Within r2SCAN meta-GGA, ZrTe [P6̄m2] is found to have an energy of formation of -1.05 eV per atom. Within PET-OMat-S (machine-learned potential), Rb₂InBr₄Cl [I4mm] is found to have an energy of formation of -1.52 eV per atom.